Computed values

Within Boltzmann equation in PET-MAD, on a structure that the potential relaxed and DFT didn't, with Mg's mass set to 50.9, MgB2O4 (magnesium metaborate) (space group C2/c, No. 15) (temperature: 300, mass of: Mg, mass: 50.9) is found to have an average lattice thermal conductivity at 300 K from the Boltzmann transport equation (machine-learned potential, mass of one element changed) of 12.73 W/(m K), a lattice thermal conductivity along the most conductive direction at 300 K from the Boltzmann transport equation (machine-learned potential, atomic mass of one element changed) of 17.87 W/(m K), a phonon thermal conductivity κ_ph in the lowest-κ direction at 300 K, from the Boltzmann equation with an ML potential and a modified mass for one element of 7.76 W/(m K), a ratio of κ_ph along the most conductive direction to that along the least conductive at 300 K with one element assigned a different mass (Boltzmann transport, ML force field) of 2.30, an average κ_L at 300 K without isotope scattering (MLIP, BTE, one element's mass altered) of 13.19 W/(m K) and a MLIP-BTE average phonon linewidth normalized by frequency at 300 K with mass substitution on one element of 1.12 %. Within Boltzmann equation in PET-MAD, on a structure that the potential relaxed and DFT didn't, with Y's mass set to 175, YTaO4 (yttrium tantalate) (space group P2/c, No. 13) (temperature: 300, mass of: Y, mass: 175.0) is found to have an average lattice thermal conductivity at 300 K from the Boltzmann transport equation (machine-learned potential, mass of one element changed) of 6.71 W/(m K), a lattice thermal conductivity along the most conductive direction at 300 K from the Boltzmann transport equation (machine-learned potential, atomic mass of one element changed) of 8.33 W/(m K), a phonon thermal conductivity κ_ph in the lowest-κ direction at 300 K, from the Boltzmann equation with an ML potential and a modified mass for one element of 4.64 W/(m K), a ratio of κ_ph along the most conductive direction to that along the least conductive at 300 K with one element assigned a different mass (Boltzmann transport, ML force field) of 1.79, an average κ_L at 300 K without isotope scattering (MLIP, BTE, one element's mass altered) of 6.72 W/(m K) and a MLIP-BTE average phonon linewidth normalized by frequency at 300 K with mass substitution on one element of 1.92 %. Mg3In2S6 (space group R3, No. 146) (temperature: 300, mass of: In, mass: 69.7) was studied in Boltzmann equation in PET-MAD, on a structure that the potential relaxed and DFT didn't, with In's mass set to 69.7, where its average lattice thermal conductivity at 300 K from the Boltzmann transport equation (machine-learned potential, mass of one element changed) equals 5.99 W/(m K), its lattice thermal conductivity along the most conductive direction at 300 K from the Boltzmann transport equation (machine-learned potential, atomic mass of one element changed) equals 6.66 W/(m K), its phonon thermal conductivity κ_ph in the lowest-κ direction at 300 K, from the Boltzmann equation with an ML potential and a modified mass for one element equals 5.65 W/(m K), its ratio of κ_ph along the most conductive direction to that along the least conductive at 300 K with one element assigned a different mass (Boltzmann transport, ML force field) equals 1.18, its average κ_L at 300 K without isotope scattering (MLIP, BTE, one element's mass altered) equals 6.04 W/(m K) and its MLIP-BTE average phonon linewidth normalized by frequency at 300 K with mass substitution on one element equals 1.10 %. ordered In1.5Ga0.5O3 (space group Ia-3, No. 206) (temperature: 300, grain: 20, mass of: Ga, mass: 50.9) was studied in Boltzmann equation in PET-MAD, on a structure that the potential relaxed and DFT didn't, with Ga's mass set to 50.9, where its average lattice thermal conductivity at 300 K from the Boltzmann transport equation (machine-learned potential, mass of one element changed) equals 7.70 W/(m K), its lattice thermal conductivity along the most conductive direction at 300 K from the Boltzmann transport equation (machine-learned potential, atomic mass of one element changed) equals 7.70 W/(m K), its phonon thermal conductivity κ_ph in the lowest-κ direction at 300 K, from the Boltzmann equation with an ML potential and a modified mass for one element equals 7.70 W/(m K), its ratio of κ_ph along the most conductive direction to that along the least conductive at 300 K with one element assigned a different mass (Boltzmann transport, ML force field) equals 1.00, its average κ_L at 300 K without isotope scattering (MLIP, BTE, one element's mass altered) equals 7.70 W/(m K) and its MLIP-BTE average phonon linewidth normalized by frequency at 300 K with mass substitution on one element equals 2.25 %.